DFT results

- trigonal Pb6STe5 (P-3m1): DFT-LDA hole mass (harmonic mean over directions) 0.121 m_e
- monoclinic InAl3Ga2Se5S (Cm): r²SCAN-L hole mass (harmonic mean over directions) 0.446 m_e
- tetragonal MgAg2GeO4 (I-4): TM (remark: doubtful: the gap is so narrow that the bands may be inverted) hole mass (harmonic mean over directions) 2.555 m_e
- monoclinic AgAlSSe (Cc): GGA-PBEsol hole mass (harmonic mean over directions) 0.445 m_e, shear modulus (Hill average) 19.49 GPa, Young's modulus (Hill average) 53.20 GPa, highest zone-centre vibration of the computed cell 426.5 cm⁻¹, Poisson's ratio (Hill average) 0.365, longitudinal speed of sound in a polycrystal 4.471 km/s
- tetragonal Hf2FePtSb2 (I-42d): GGA-PBEsol hole mass (harmonic mean over directions) 1.177 m_e, shear modulus (Hill average) 74.03 GPa, Young's modulus (Hill average) 191.5 GPa, elastic constant C11 252.3 GPa, elastic constant C12 109.5 GPa
- monoclinic Cd4HgSeTe4 (Cm): r2SCAN meta-GGA hole mass (harmonic mean over directions) 0.129 m_e
- monoclinic Cu2CoIrS4 (Pm): LDA+U hole mass (harmonic mean over directions) 1.155 m_e
- SiP (R3m), sheet, 1 layer: r2SCAN meta-GGA hole mass (harmonic mean over directions) 2.784 m_e
- orthorhombic CsK3Sc4Te8 (Imm2): BLYP hole mass (harmonic mean over directions) 0.357 m_e
- triclinic Cu4SiGeS6 (P1): r2SCAN meta-GGA hole mass (harmonic mean over directions) 0.504 m_e, energy of mixing from Cu2SiS3 and Cu2GeS3 in the Cc structure 0.456 meV/atom
- monoclinic CaH2PbO2Br2 (Cm): r²SCAN+rVV10 hole mass (harmonic mean over directions) 1.661 m_e
- Ca4H2F2Br3Cl (Fmm2): HSE06+D3(BJ) (remark: doubtful) hole mass (harmonic mean over directions) 1.377 m_e
- Cs4N6BrCl (Cmmm): HSE06 hybrid DFT (remark: doubtful) hole mass (harmonic mean over directions) 3.529 m_e
- rhombohedral ScIn3GaN5 (R3m): r²SCAN+rVV10 hole mass (harmonic mean over directions) 0.570 m_e
- monoclinic N2S3Cl2 (P21), two-dimensional crystal, 1 layer thick: DFT-LDA hole mass (harmonic mean over directions) 1.627 m_e
- orthorhombic Sr4SeTe3 (Cmmm): r2SCAN meta-GGA hole mass (harmonic mean over directions) 0.406 m_e, shear modulus (Hill average) 23.93 GPa, Young's modulus (Hill average) 59.04 GPa, Poisson's ratio (Hill average) 0.234, longitudinal speed of sound in a polycrystal 3.837 km/s, transverse speed of sound in a polycrystal 2.262 km/s
- monoclinic CrSeI (P21/m), two-dimensional crystal, 2-layer: HSE06 hybrid DFT hole mass (harmonic mean over directions) 0.746 m_e, largest spin moment on one atom 3.197 μB
- orthorhombic BaBiLiSSe2 (Cmcm): r2SCAN meta-GGA hole mass (harmonic mean over directions) 0.382 m_e
- K2PdS2 (Cmc21): DFT-LDA (remark: doubtful) hole mass (harmonic mean over directions) 1.505 m_e
- Sn3Si3N8 (Imm2): HLE16 hole mass (harmonic mean over directions) 0.849 m_e
- orthorhombic Cd2SeS (Pmc21): mBJ hole mass (harmonic mean over directions) 0.572 m_e
- monoclinic Ag2AlGaTe4 (P21): GGA-PBEsol hole mass (harmonic mean over directions) 0.622 m_e, energy of mixing from AgGaTe2 and AgAlTe2 in the P21/c structure 1.236 meV/atom
- PbO (P63mc), sheet, 4 layers: r2SCAN meta-GGA hole mass (harmonic mean over directions) 2.617 m_e
- InGeTe3 (P-31m), sheet, 1 layer: SG4 (remark: doubtful) hole mass (harmonic mean over directions) 0.238 m_e
- monoclinic Cu2Ge3O8 (C2/m): r2SCAN meta-GGA (remark: not the ground state; doubtful) hole mass (harmonic mean over directions) 1.906 m_e
- trigonal MgBeZn2Te4 (P3m1): r2SCAN meta-GGA hole mass (harmonic mean over directions) 0.364 m_e
- triclinic P8Se11S (P1): rev-vdW-DF2 (remark: doubtful: it relaxed to a cell whose proportions differ from the given one's by over 8%) hole mass (harmonic mean over directions) 0.849 m_e, energy of mixing from P2S3 and P2Se3 in the P21/c structure -2.359 meV/atom
- monoclinic TiCr2MnO8 (Cm): HSE06 hybrid DFT hole mass (harmonic mean over directions) 4.194 m_e, largest spin moment on one atom 2.628 μB, energy of mixing from Cr3MnO8 and Ti3MnO8 in the Cm structure -0.444 meV/atom
- orthorhombic SrO4Cl2 (Ccce), two-dimensional crystal, 2-layer: PBEsol+D3 (remark: doubtful) hole mass (harmonic mean over directions) 2.899 m_e
- monoclinic AlPS4 (C2/m): DFT-LDA hole mass (harmonic mean over directions) 1.106 m_e
- Ba2Pb2HfZr3O12 (P-4m2): MS1 (remark: doubtful) hole mass (harmonic mean over directions) 1.599 m_e
- β-tridymite SiO2 (P63/mmc): GGA-PBEsol (remark: doubtful) hole mass (harmonic mean over directions) 1.462 m_e